Simulation summary

cubic CaCd$_3$ intermetallic (#221), neutral vacancy on the Cd sublattice (VCd), 32-atom simulation cell by r2SCAN meta-GGA → DOS within ~0.4 eV of E$_F$ 0.488 states/eV per atom
monoclinic Fe$_3$PtNi$_2$ intermetallic (#12), (1 0 0)-oriented surface, 3.8 Å thick layer by MACE-MPA-0 (machine-learned potential) → γ$_{surf}$ 2.21 J/m^2
tetragonal Mg$_2$CdZnO$_4$ (magnesium cadmium zinc oxide) (#99), (1 1 0)-oriented surface, 6.6 Å thick layer by MACE-MPA-0 (machine-learned potential) → γ$_{surf}$ 0.59 J/m^2
tetragonal Al$_2$MnCu intermetallic (#123) by GGA-PBE → DOS within ~0.2 eV of E$_F$ 0.395 states/eV per atom, average v$_F$ 4.524 10⁵ m/s, near-E$_F$ spin polarization 2.19 %, largest local spin magnetic moment μ$_{spin}$ 2.272 μB
monoclinic Cr$_3$Te$_4$(1 1 0) slab, 3.7 Å thick layer by GGA-PBEsol → DOS within ~0.2 eV of E$_F$ 0.458 states/eV per atom, near-E$_F$ spin polarization 99.97 %, largest local spin magnetic moment μ$_{spin}$ 3.539 μB
trigonal Al$_2$InGa$_9$N$_{12}$ (aluminum indium gallium nitride) (#157) by GGA-PBEsol → electron effective mass m* 0.18 m₀
WMo3N4 (Cm), V substituting for W (site 1 of 2), 1 in 4 by r2SCAN meta-GGA → DOS within ~0.4 eV of E$_F$ 0.385 states/eV per atom
trigonal Si$_3$CGe$_2$ (#156), Ga atom occupying a Si lattice site (GaSi) (next to 3 C and 1 Ge), doped with 8.33% gallium, biaxially strained by +2.25% in the ordered crystal's own (0001) plane by GGA-PBEsol → DOS within ~0.4 eV of E$_F$ 0.123 states/eV per atom
rhombohedral As$_3$P(10$\bar{1}$1) slab (#166), 21.7 Å thick layer by SCAN → workfunction 4.48 eV
InGaO$_2$ (indium gallium oxide), sheet by r²SCAN+D3(BJ) (remark: doubtful) → ionization energy 7.69 eV
cubic nickel(II) oxide (#225), F atom occupying an O lattice site (FO), site fraction 1/16 by GGA-PBEsol (remark: doubtful: the cells may be in different spin or electronic states, so their differences needn't come from the stated change) → substitution energy -0.05 eV
monoclinic In$_4$Ga$_2$P$_3$As$_3$ (#8) by PET-MAD-S 1.6 (machine-learned potential) → formation energy per atom -0.39 eV per atom
Li4Nb3Mn3Te2O16 (Cm), neutral Li vacancy (site 1 of 4), 28-atom cell by r²SCAN+rVV10 (remark: not the ground state) → net μ$_{spin}$ per cell 15 μB, largest local spin magnetic moment μ$_{spin}$ 4.057 μB
LiInAg6O4 (R-3m) by DFT-LDA → hole eff. mass (directional harmonic avg.) 0.602 m₀
tetragonal HfVSi (hafnium vanadium silicide) (#129), (1 0 0)-oriented surface, 7.2 Å thick layer by DFT-LDA → calculated VBM–CBM gap 0.00 eV
FeSi-type OsSi (P213), neutral Os vacancy, 32-atom cell, Si-rich by GGA-PBE → energy of formation 0.01 eV